Computed values

When SiTe3 (Pnma) is calculated with r²SCAN+rVV10, the DOS at E_F is 0.069 per eV per atom.
We ran HSE06 on 3R-NbS2 and found that its theoretical electronic band gap is 0.59 eV. Experimentally, NbS2 (phase not stated) has a band gap of 0 eV (a metal, no gap).
We ran r2SCAN on La3Au3Ga intermetallic (C2/m) and found that its per-atom electron population of the occupied Ga(4s) states is 1.3, its barycentre of the filled part of the Ga 4s band referenced to the Fermi energy is -6.26 eV, its per-atom electron population of the occupied Ga(4p) states is 2.3 and its barycentre of the filled part of the Ga 4p band referenced to the Fermi energy is -2.27 eV.
When K2ICl (R-3m) is calculated with r²SCAN+rVV10 shifted to the HSE06 gap, the n(E ⊥ c) at 589 nm is 1.68 and the c-axis refractive index at 589 nm is 1.69.